First-principles data

shorted FeCAP made of (001)-oriented Pca21 Hf$_{0.5}$Zr$_{0.5}$O$_{2}$ and W(110) electrodes, 8 cation planes thick, ordered alloy, bcc W strained to fit the film, abrupt single-domain model, polarization counted from cubic fluorite, with Al in place of all the outermost cations and 1/2 O removed for each outermost cation at its top interface, polarized away from the top interface, at the interface that the polarization points toward; r2SCAN+rVV10 (remark: not checked against measurements); density of atomic contacts across the interface between film-side Hf and electrode-side W: 13.9 per nm²; shortest distance from a film hafnium atom to an electrode tungsten atom: 2.88 Å; average Hf(film)–W(electrode) bond length: 3.26 Å